Formula  Method  Interfacial energy [J/m^2]
NiAs2 contact on 4H-SiC(000-1)  r2SCAN  1.84
V contact on AlAs(110)  r2SCAN  0.62
NbRh on 6H-SiC(0001)  r2SCAN  0.01
Ir2Si contact on Si(110), with S segregated at the interface  r2SCAN  -0.40
YPt2 on GaP(001)  r2SCAN  0.53
ScPt contact on InP(001)  r2SCAN  0.28
MgB2 contact on BeTe(001)  r2SCAN  0.25
Ru2Si contact on Si(110), with C segregated at the interface  r2SCAN  -0.06
AuZn contact on CdS(0001)  r2SCAN  0.20
Ir2Si contact on Si(001), with Ga segregated at the interface  r2SCAN  -0.01
Er3Si5 contact on InP(110)  r2SCAN  0.07
AuAl2 contact on In2AsP(001)  r2SCAN  0.70
OsO2 contact on AlGaN2(0001)  r2SCAN  -2.12
HfSn contact on GaN(0001)  r2SCAN  -1.01
ZrB2 contact on Si(111)  r2SCAN  1.75
V2H on β-Ga2O3(-201)  r2SCAN  -1.27